First-principles data

Experiment gives Ca2MnO4 (K2NiF4 type) an ordered moment of 2 μB (for Mn, neutron diffraction). With PBEsol+SOC, we obtain for dicalcium manganate (Ca2MnO4) (No. 64) (remark: not the ground state) a highest spin moment of any atom of 2.620 μB and a largest single-atom μ_orb (magnitude) of 0.021 μB. With r2SCAN, we obtain for the (100) surface of RbNa2NiO2 (I4/mmm) (4.6 Å film) a highest spin moment of any atom of 0.843 μB. Calculations on a freestanding sheet of MnPd2O6 (No. 162) (number of layers: 2) with LDA yield a highest spin moment of any atom of 2.625 μB. With r2SCAN+rVV10, we obtain for Hf substituting for W (Hf_W) in scheelite strontium tungstate (25% Hf doping) (remark: doubtful: the cells may differ in a second way, such as a distortion that only some of them made, so their differences needn't come from the stated change) a highest spin moment of any atom of 0.759 μB. Calculations on the (0 1 0) facet of Rb2P2MnS6 (No. 14) (d_slab = 18.3 Å) with r2SCAN yield a highest spin moment of any atom of 4.507 μB. With HLE16, we obtain for RbFeO6I (No. 149) a highest spin moment of any atom of 3.489 μB. With HSE06, we obtain for a neutral H interstitial in K2MgCl2I2 (I4/mmm) (35-atom cell) (remark: doubtful: differences from other cells or methods may come from unequal k-meshes, smearings or other settings) a highest spin moment of any atom of 0.344 μB. With LDA+U, we obtain for the (1 0 0) facet of AgCo2NiF8 (No. 65) (d_slab = 9.9 Å) (remark: not the ground state) a highest spin moment of any atom of 2.961 μB.